Computed values

1. Au2Nb3 (#139), at 600 kelvin: r²SCAN frequency below which phonons contribute 50% of κL 51 cm-1, frequency below which phonons contribute 90% of κL 160 cm-1
2. ScCuOS (#129): r²SCAN root-mean-square displacement of sulfur along the c axis at 298 K 0.087 Å, rms displacement of S perpendicular to c at 298 K 0.113 Å
3. PtSe2 (R-3m): r2SCAN+rVV10 formation energy -0.43 eV atom⁻¹
4. olivine-type YNaGeO4, at 300 kelvin: r²SCAN median mean free path of heat-carrying phonons 29 nm, median group velocity of heat-carrying phonons 3.0 km s⁻¹, τ_median of heat-conducting phonons 9.3 ps
5. rock salt KF, conduction electrons: r2SCAN+SOC maximum PF/τ at 300 K 3.1 ×10¹⁰ W/(m K² s), maximum PF/τ at 600 K 8.7 ×10¹⁰ W/(m K² s), maximum PF/τ at 900 K 16 ×10¹⁰ W/(m K² s)
6. Ta6RhIr (Pm-3): PBEsol+SOC plasma energy ħω_p 3.5 eV, vF,rms 0.44 ×10⁶ m/s, ħω_ln 16 meV, ħω̄_2 17 meV, Eliashberg function moment 2∫ω α²F(ω) dω 80 meV², phonon energy ħω where cumulative λ(ω) reaches λ/2 15 meV
7. RhCuCa3O6 (#15), calcium 2p3/2 core state: HSE06 core-level binding energy referenced to the VBM 343.46 eV
8. CuBS2 (#122): r²SCAN mean coefficient of linear thermal expansion at 1000 K 10.7 ppm/K, mean coefficient of linear thermal expansion at 1300 K 10.8 ppm/K
9. SnBaO2 (#14): r2SCAN+SOC intrinsic electrical conductivity in the most conductive direction divided by the relaxation time at 900 K 0.00012 ×10¹⁸ per Ω m s, undoped electrical conductivity normalised by relaxation time τ (second principal axis, 900 K) 9.8e-05 ×10¹⁸ per Ω m s, undoped σ/τ along the least conducting axis at 900 K 9e-05 ×10¹⁸ per Ω m s
10. NbOI2 (#5): r2SCAN+rVV10 energy above the convex hull 0.0 meV atom⁻¹, cohesive energy 4.60 eV atom⁻¹, ρ 5.55 g/cc, formation energy with SOC -1.456 eV atom⁻¹
11. Hf2ON2 (#139), mobile holes (h⁺): HSE06+SOC S (900 K, doping 1e+18 cm⁻³) 773 uV/K, S (900 K, doping 1e+19 cm⁻³) 575 uV/K, S (900 K, doping 1e+20 cm⁻³) 376 uV/K, S (900 K, doping 1e+21 cm⁻³) 180 uV/K
12. Pd4SrO8 (#166): PBEsol+U ion-clamped dielectric constant 6.47, lattice contribution to the static dielectric constant 3.83, RI 2.54, double refraction 1.080, reflectivity below the band gap 0.190, electronic polarizability αe 30.2 Å³ per formula unit